{"formula": "hexagonal ZnSe", "xc": "r²SCAN", "density [g/cm3]": 5.26, "energy above the convex hull of competing phases [meV per atom]": -523, "cohesive energy (E_coh) [eV/atom]": 2.85, "experiment": "density = 5.26 g/cm³ (wurtzite, 300 K); ZnSe (F-43m): cohesive energy = 2.58 eV per atom (heats of formation)"}
{"formula": "trigonal SiN", "sg": "P-3m1", "xc": "r²SCAN", "density [g/cm3]": 2.77, "energy above the convex hull of competing phases [meV per atom]": 320, "cohesive energy (E_coh) [eV/atom]": 5.53, "experiment": "SiN (phase not stated): density = 3.17 g/cm³ (silicocyanogen, (Si2N2)x)"}
{"formula": "Lu2HfO5", "sg": "C2/c", "xc": "r²SCAN", "density [g/cm3]": 9.32, "energy above the convex hull of competing phases [meV per atom]": 55, "cohesive energy (E_coh) [eV/atom]": 7.45}
{"formula": "Ga3Te4I2Br9", "sg": "P1", "xc": "r²SCAN+rVV10", "density [g/cm3]": 4.16, "cohesive energy (E_coh) [eV/atom]": 2.56}
{"formula": "hexagonal Hg2NBr", "sg": "P63/mmc", "xc": "r²SCAN+D4", "density [g/cm3]": 7.79, "energy above the convex hull of competing phases [meV per atom]": 474}
{"formula": "monoclinic NH4PCl4", "sg": "C2/m", "xc": "r²SCAN+D4", "density [g/cm3]": 1.56}
{"formula": "RbFeCrF6", "sg": "I-4m2", "xc": "r²SCAN+U", "density [g/cm3]": 3.94, "energy above the convex hull of competing phases [meV per atom]": 36}
{"formula": "hexagonal CaAuAs", "sg": "P63/mmc", "xc": "r²SCAN", "density [g/cm3]": 7.71, "energy above the convex hull of competing phases [meV per atom]": -124, "cohesive energy (E_coh) [eV/atom]": 3.78, "total DOS at the Fermi energy [per eV per atom]": 0.03}
{"formula": "tetragonal Ta3Be2", "sg": "P4/mbm", "xc": "r²SCAN", "density [g/cm3]": 13.24, "energy above the convex hull of competing phases [meV per atom]": -4, "cohesive energy (E_coh) [eV/atom]": 6.50, "total DOS at the Fermi energy [per eV per atom]": 0.69, "experiment": "density = 13.27 g/cm³ (X-ray density)"}
{"formula": "orthorhombic CsBeAuS2", "sg": "Cmme", "xc": "r²SCAN", "density [g/cm3]": 5.49, "energy above the convex hull of competing phases [meV per atom]": 22, "cohesive energy (E_coh) [eV/atom]": 3.78}
{"formula": "triclinic K2Cr3F9", "sg": "P1", "xc": "r²SCAN+U", "density [g/cm3]": 3.37, "energy above the convex hull of competing phases [meV per atom]": 27}
{"formula": "Ti4B4O", "sg": "Pmmm", "case": "no spin", "xc": "r²SCAN", "density [g/cm3]": 4.78, "cohesive energy (E_coh) [eV/atom]": 6.54, "total DOS at the Fermi energy [per eV per atom]": 0.338}
{"formula": "monoclinic PbHSI", "sg": "C2/m", "xc": "optB86b-vdW", "density [g/cm3]": 5.92, "energy above the convex hull of competing phases [meV per atom]": 11}
{"formula": "orthorhombic LuO(OH)", "sg": "Pmn21", "xc": "r²SCAN+rVV10", "density [g/cm3]": 8.03, "cohesive energy (E_coh) [eV/atom]": 6.02}
{"formula": "rhombohedral KOsO3", "sg": "R-3", "xc": "r²SCAN", "density [g/cm3]": 6.23, "cohesive energy (E_coh) [eV/atom]": 4.84}
{"formula": "chalcopyrite CdSiP2", "xc": "r²SCAN", "density [g/cm3]": 3.96, "energy above the convex hull of competing phases [meV per atom]": -114, "cohesive energy (E_coh) [eV/atom]": 3.42, "experiment": "density = 4 g/cm³ (chalcopyrite)"}
{"formula": "tetragonal TiTa2WIr4", "sg": "P4/mmm", "xc": "GGA-PBE", "density [g/cm3]": 18.13, "energy above the convex hull of competing phases [meV per atom]": 68, "cohesive energy (E_coh) [eV/atom]": 7.95, "total DOS at the Fermi energy [per eV per atom]": 0.84}
{"formula": "rhombohedral Ca4VO5", "sg": "R-3m", "xc": "r²SCAN+U+rVV10", "density [g/cm3]": 3.78, "energy above the convex hull of competing phases [meV per atom]": 24}
{"formula": "orthorhombic Fe2AlB2", "sg": "Cmmm", "xc": "r²SCAN", "density [g/cm3]": 5.88, "energy above the convex hull of competing phases [meV per atom]": -64, "cohesive energy (E_coh) [eV/atom]": 5.37, "total DOS at the Fermi energy [per eV per atom]": 0.13}
{"formula": "cubic SrLaC3", "sg": "I213", "xc": "r²SCAN", "density [g/cm3]": 4.91, "cohesive energy (E_coh) [eV/atom]": 5.88, "total DOS at the Fermi energy [per eV per atom]": 0.28}
{"formula": "monoclinic Mn2TaMoO6", "sg": "P21/c", "xc": "r²SCAN+U", "density [g/cm3]": 7.06, "energy above the convex hull of competing phases [meV per atom]": 12}
{"formula": "tetragonal Mn5CoGa2", "sg": "P-4m2", "xc": "r²SCAN", "density [g/cm3]": 7.20, "cohesive energy (E_coh) [eV/atom]": 3.50, "total DOS at the Fermi energy [per eV per atom]": 0.48}
{"formula": "cubic LaNiSn", "sg": "P213", "xc": "r²SCAN", "density [g/cm3]": 7.18, "energy above the convex hull of competing phases [meV per atom]": 40, "cohesive energy (E_coh) [eV/atom]": 4.56, "total DOS at the Fermi energy [per eV per atom]": 0.32}
{"formula": "monoclinic Dy2SiTe", "sg": "Pm", "xc": "GGA-PBEsol", "density [g/cm3]": 7.68, "total DOS at the Fermi energy [per eV per atom]": 0.27}